Calculated properties

| compound | case | method | remark | result |
|---|---|---|---|---|
| breaking of the Si-N bond by F⁻(aq) in silicon nitride modeled as the cluster Si(NH2)3-NHSiH3 | 3 further explicit waters, etchant at 1 mol/L, associative path | r²SCAN-D4/SMD//B3LYP-D4 | this method missed its lab check; ωB97M-V's Si-N barriers are far below those from measured etch rates | overall free-energy barrier ΔG‡ (25 °C, largest climb from the reactants or any earlier minimum) 77.5 kJ mol⁻¹; log10 of the per-bond transition state theory rate in s⁻¹ at 25 °C in 1 M etchant -0.8 |
| rupture of the Ga–O linkage in [Ga(OH)3-OSi(OH)3]⁻, a cluster model of gallium silicate, on reaction with HF2⁻ under aqueous conditions | 3 further explicit waters, etchant at 1 mol/L, an alternative to the lowest path found, a path on which the metal first binds the new group | LC-ωPBE-D3(BJ)/SMD//B3LYP-D4 | this method missed its lab check; continuum solvation is poor at so high a charge; the metal has fewer neighbors than in many solids, so may react far more easily than its film; the metal may hold too few waters; ωB97M-V's barriers on metals are below measured ones; forms with a further bridge, which can be much lower, were left out | overall free-energy barrier ΔG‡ (25 °C, largest climb from the reactants or any earlier minimum) 41.7 kJ mol⁻¹ |
| aqueous cleavage of the Si-O bond of Si(OH)-O at a corner of the cage Si4O6, whose other corners bear H (a cluster model of SiO2) by OH⁻ | 3 further explicit waters, etchant at 1 mol/L, an alternative to the lowest path found, associative path | LC-ωPBE-D3(BJ)/SMD//B3LYP-D4 | this method missed its lab check | overall free-energy barrier ΔG‡ (25 °C, largest climb from the reactants or any earlier minimum) 67.1 kJ mol⁻¹ |
| aqueous Si-O scission with OH⁻ as the etching species (Si(OH)2F-OSi(OH)3 cluster for SiO2) | 1 further explicit water, etchant at 1 mol/L, an alternative to the lowest path found, associative path | LC-ωPBE-D3(BJ)/SMD//B3LYP-D4 | this method missed its lab check; with so few waters the separated reactants lie too high, so the etchant seems too reactive | overall free-energy barrier ΔG‡ (25 °C, largest climb from the reactants or any earlier minimum) 43.3 kJ mol⁻¹ |
| the aqueous cleavage of the Ga-As bond of Ga(OH)2(H2O)-AsH2 (a cluster model of GaAs) by OH⁻ | 1 further explicit water, etchant at 1 mol/L, hydrolysis | DLPNO-CCSD(T)/CBS//B3LYP-D4 plus ωB97M-V/SMD solvation | this method missed its lab check; the metal has fewer neighbors than in many solids, so may react far more easily than its film; the metal may hold too few waters; with so few waters the separated reactants lie too high, so the etchant seems too reactive; ωB97M-V's barriers on metals are below measured ones | overall free-energy barrier ΔG‡ (25 °C, largest climb from the reactants or any earlier minimum) 93.6 kJ mol⁻¹; log10 of the per-bond transition state theory rate in s⁻¹ at 25 °C in 1 M etchant -3.6 |
| aqueous cleavage of the Si-O bond of Si(OSiH3)2(SiH3)-OSiH3 (a cluster model of silicon's native oxide) by water (helped by H3PO4) | 3 further explicit waters, etchant at 1 mol/L, direct path with no adduct | PBE0-D3(BJ)/SMD//B3LYP-D4 | this method missed its lab check | overall free-energy barrier ΔG‡ (25 °C, largest climb from the reactants or any earlier minimum) 95.9 kJ mol⁻¹; log10 of the per-bond transition state theory rate in s⁻¹ at 25 °C in 1 M etchant -4.0 |
| aqueous cleavage of the Si-O bond of SiH(OSiH3)2-OSiH3 (a cluster model of hydrogen silsesquioxane) by acid hydrolysis with H3O⁺ | 3 further explicit waters, etchant at 1 mol/L, an alternative to the lowest path found, associative path | LC-ωPBE-D3(BJ)/SMD//B3LYP-D4 | this method missed its lab check; probably too high, as the hydronium must stay beside the bond | overall free-energy barrier ΔG‡ (25 °C, largest climb from the reactants or any earlier minimum) 91.8 kJ mol⁻¹ |
| aqueous Ge-O scission with HCl as the etching species (Ge(OH)2F-OGe(OH)3 cluster for GeO2) | 3 further explicit waters, etchant at 1 mol/L, its parts already together, associative path | r²SCAN-D4/SMD//B3LYP-D4 | this method missed its lab check | overall free-energy barrier ΔG‡ (25 °C, largest climb from the reactants or any earlier minimum) 31.2 kJ mol⁻¹; log10 of the Eyring rate constant per bond (s⁻¹) at 25 °C and 1 M preassociated etchant 7.3 |
| aqueous cleavage of the Si-C bond of Si(OH)3-CH2NH2 (a cluster model of a low-k film, as made or after a plasma) by acid hydrolysis with H3O⁺ | 3 further explicit waters, etchant at 1 mol/L, an alternative to the lowest path found, associative path | ωB97M-V/SMD//B3LYP-D4 | this method missed its lab check | overall free-energy barrier ΔG‡ (25 °C, largest climb from the reactants or any earlier minimum) 162.1 kJ mol⁻¹ |
| the aqueous cleavage of the Si-O bond of Si(OH)3-OSi(OH)3 (a cluster model of SiO2) by H2SO4 | 3 further explicit waters, etchant at 1 mol/L, its parts already together, an alternative to the lowest path found, associative path | LC-ωPBE-D3(BJ)/SMD//B3LYP-D4 | this method missed its lab check | overall free-energy barrier ΔG‡ (25 °C, largest climb from the reactants or any earlier minimum) 75.3 kJ mol⁻¹ |
| aqueous Ge-Si scission with HF as the etching species (GeH(SiH3)F-SiH3 cluster for SiGe) | 3 further explicit waters, etchant at 1 mol/L, an alternative to the lowest path found, direct path with no adduct | r²SCAN-D4/SMD//B3LYP-D4 | this method missed its lab check; ωB97M-V's barriers for Ge and SiGe are far above those from measured etch rates | overall free-energy barrier ΔG‡ (25 °C, largest climb from the reactants or any earlier minimum) 148.4 kJ mol⁻¹ |
| the aqueous cleavage of the Ge-Ge bond of GeH(OH)2-GeH3 (a cluster model of germanium) by F⁻ | 3 further explicit waters, etchant at 1 mol/L, associative path | ωB97M-V/C-PCM//B3LYP-D4 | this method missed its lab check; ωB97M-V's barriers for Ge and SiGe are far above those from measured etch rates | overall free-energy barrier ΔG‡ (25 °C, largest climb from the reactants or any earlier minimum) 94.2 kJ mol⁻¹; log10 of the per-bond transition state theory rate in s⁻¹ at 25 °C in 1 M etchant -3.7 |
| the aqueous cleavage of the Si-N bond of SiH(OH)2-NHSiH3 (a cluster model of silicon nitride) by water (helped by H3PO4) | 3 further explicit waters, etchant at 1 mol/L, associative path | LC-ωPBE-D3(BJ)/SMD//B3LYP-D4 | this method missed its lab check; ωB97M-V's Si-N barriers are far below those from measured etch rates | overall free-energy barrier ΔG‡ (25 °C, largest climb from the reactants or any earlier minimum) 45.2 kJ mol⁻¹; log10 of the per-bond transition state theory rate in s⁻¹ at 25 °C in 1 M etchant 4.9 |
| cleavage of the Si–Si bond in the Si cluster model SiH2(OH)-SiH3 by aqueous OH⁻ | 3 further explicit waters, etchant at 1 mol/L, associative path | ωB97M-V/C-PCM//B3LYP-D4 | this method missed its lab check | overall free-energy barrier ΔG‡ (25 °C, largest climb from the reactants or any earlier minimum) 47.8 kJ mol⁻¹; log10 of the per-bond transition state theory rate in s⁻¹ at 25 °C in 1 M etchant 4.4 |
| oxidation of the Si–H bond in the silicon cluster model SiH2(SiH3)–H by peracetic acid in water | 3 further explicit waters, etchant at 1 mol/L, an alternative to the lowest path found, one-step oxidation | PBE0-D3(BJ)/SMD//B3LYP-D4 | this method missed its lab check | overall free-energy barrier ΔG‡ (25 °C, largest climb from the reactants or any earlier minimum) 119.8 kJ mol⁻¹ |
| aqueous-phase attack of the NH2O⁻ ion that cleaves the Si–N bond of Si(NHSiH3)3-NH2 (a cluster representing silicon nitride) | 3 further explicit waters, etchant at 1 mol/L, associative path | r²SCAN-D4/SMD//B3LYP-D4 | this method missed its lab check; a lower path may exist; ωB97M-V's Si-N barriers are far below those from measured etch rates | overall free-energy barrier ΔG‡ (25 °C, largest climb from the reactants or any earlier minimum) 63.2 kJ mol⁻¹; log10 of the per-bond transition state theory rate in s⁻¹ at 25 °C in 1 M etchant 1.7 |